DFT results

At the r2SCAN level, Ba2PbF6(1 0 0) [Immm] (film 8.6 angstroms in thickness) shows an ionization potential of 6.10 eV.
At the r2SCAN level, chalcopyrite CdSiP2 shows a calculated widest gap near the Fermi level of 1.604 eV and a calculated gap between filled and empty levels of 1.604 eV. As measured, it has a band gap of 2.1 eV (chalcopyrite, 77 K, pseudodirect).
At the HSE06 level, Hf2RuSi2(1 0 0) [P4/mbm] (film 15.6 angstroms in thickness) shows a calculated band gap of 0.00 eV.
At the r2SCAN level, a neutral vacancy on the aluminum sublattice (VAl) in IrCuAl2 [Fm-3m] (32 atoms/cell) shows a mean outward shift of the defect site's first shell of neighbours of -0.062 Å and a largest shift of a host atom of 0.157 Å.
At the PBEsol+D3(BJ) level, GaAl4N5(1 0 0) [I-4] (film 13.9 angstroms in thickness) shows an ionization potential of 5.75 eV.
At the r2SCAN level, iridium incorporated on the ruthenium sublattice (IrRu) in Mg7Y3Ru [P63/mmc] (substitution level 1/4) shows a density of states within about 0.4 eV of the Fermi level of 0.609 states/eV per atom.
At the PBEsol level, a neutral scandium self-interstitial (Sc(i)) in MgSc2HfO6 [R3] (40 atoms/cell) (remark: doubtful: the moment doesn't fit the electron count, so bands are partly filled on this k-mesh) shows a net spin moment of the cell of 0.691 μB and a largest spin moment on one atom of 0.076 μB.
At the HSE06 level, the (100) surface of KMnTe2 [I-4m2] (6.4 Å film) shows a work function of 4.19 eV.
According to HSE06, chromium incorporated on the niobium sublattice (CrNb) (site 1 of 2) in Nb2WMoSe8 [P3m1] (substitution level 1/8) has a net spin moment of the cell of 0.976 μB and a largest spin moment on one atom of 2.927 μB.
At the EAM (force field) level, TaPtNiCu [I-4m2] (remark: without LO-TO splitting) shows a highest zone-center phonon frequency of 231 cm⁻¹.
According to HSE06, a neutral cobalt antisite on the gallium site (CoGa) (13-fold site) in Ir2CoGa4 [R-3m] (28 atoms/cell) has a density of states within about 0.4 eV of the Fermi level of 0.274 states/eV per atom, a spin polarisation near the Fermi level of -28.62 %, a net spin moment of the cell of 8.136 μB and a largest spin moment on one atom of 2.233 μB.
At the LAK level, a neutral silver antisite on the gold site (AgAu) in HfAuAg [P4/nmm] (24 atoms/cell) shows a density of states within about 0.4 eV of the Fermi level of 0.374 states/eV per atom.
According to HSE06, CaMg5Cu2(1 0 0) [Immm] (film 10.2 angstroms in thickness) has a calculated band gap of 0.00 eV.
According to HSE06, La3B4 [Immm] has a density of states within about 0.2 eV of the Fermi level of 0.520 states/eV per atom.
At the PBEsol level, EuCd2Sb2 [P-3m1] (remark: doubtful) shows a density of states within about 0.2 eV of the Fermi level of 0.514 states/eV per atom.
At the HSE06+D3(BJ) level, chlorine incorporated on the sulfur sublattice (ClS) (site 6 of 6) in TaWS3Se [Pm] (substitution level 1/12) (remark: doubtful: the cells may differ in a second way, such as a distortion that only some of them made, so their differences needn't come from the stated change) shows a density of states within about 0.4 eV of the Fermi level of 0.228 states/eV per atom.
At the vdW-DF2 level, the (110) surface of Ti2WCu [P4/mmm] (8.9 Å film) shows a density of states within about 0.2 eV of the Fermi level of 1.083 states/eV per atom.
According to r2SCAN+D3(BJ), VMoRu(1 0 0) [P4/nmm] (film 7.5 angstroms in thickness) has a work function of 3.86 eV.
At the HSEsol level, the (100) surface of Cs2NiH4 [I4/mmm] (15.2 Å film) shows an electron affinity of 1.59 eV.
According to r2SCAN+rVV10, CdO(0001) [P63/mmc] (film 11.8 angstroms in thickness) has a surface energy of 0.79 J/m². In experiments on CdO (Fm-3m), the mean surface energy is 0.5 J/m² (rough surface enthalpy from heat of dissolution of powder, heat of solution calorimetry).
At the LDA (VWN) level, Pd substituting for Si in Hf3Si2 [P4/mbm] (12.5% Pd) shows a density of states within about 0.4 eV of the Fermi level of 0.762 states/eV per atom.
At the BEEF-vdW level, SrZn2InGa(1 0 0) [I4mm] (film 4.4 angstroms in thickness) shows a work function of 3.60 eV.
According to HSE06, LaAu3Ge(0 1 0) [Cm] (film 6.5 angstroms in thickness) has a calculated band gap of 0.00 eV.
At the PBEsol level, the (11-20) surface of CrZrCN [R3m] (7.9 Å film) (remark: not the ground state; doubtful) shows a work function of 3.19 eV.